Computed values

PET-OMAD-S (machine-learned potential) gives the (100) surface of MgPb (C2/m) (5.5 Å film) an E_surf of 0.38 J/m².
vdW-DF2 gives ordered Sn0.5Si0.5O2 (C222_1) an E_form of -1.99 eV per atom.